DFT results

Compound & Space group & Case & Method & Remark & Result \\
\hline
plutonium & Fddd & - & r2SCAN & doubtful & lowest optical phonon at the zone centre (negative if imaginary) 120.4 cm⁻¹ \\
Ni$_{12}$CoMn$_{3}$ & P4/mmm & - & vdW-DF2 & - & density of states within about 0.4 eV of the Fermi level 1.178 states/eV per atom; spin polarisation near the Fermi level -14.50 %; largest spin moment on one atom 3.163 μB \\
Al$_{4}$C$_{2}$SSe & I$\bar{4}$ & - & PET-OMat-S+D3(BJ) (machine-learned potential) & - & bulk modulus 112 GPa \\
Rh2CoAgAl4 & R-3m & - & rev-vdW-DF2 & - & density of states within about 0.2 eV of the Fermi level 0.518 states/eV per atom \\
NiYb$_{2}$BaO$_{5}$ & Immm & +0.75% strain applied along the [001] axis & r2SCAN & 4f moments left out & largest spin moment on one atom 1.641 μB; energy relative to the unstrained cell 0.415 meV/atom; uniaxial stress, positive in tension 1.500 GPa \\
W$_{5}$Mo$_{4}$ & P$\bar{3}$m1 & in the Ta$_{4}$W$_{5}$ lattice & PBEsol & - & bulk modulus 240 GPa \\
Al$_{2}$Ga$_{4}$InSb$_{7}$ & R3m & biaxially strained by -4.5% in the (0001) plane, cell otherwise fixed & r2SCAN & - & energy relative to the unstrained cell 55.62 meV/atom; mean in-plane stress, positive in tension -7.254 GPa \\
Ga$_{2}$BaSe$_{4}$ & Cccm & (010) plane strained biaxially by +2.25% & HSE06 & - & theoretical band gap 2.81 eV \\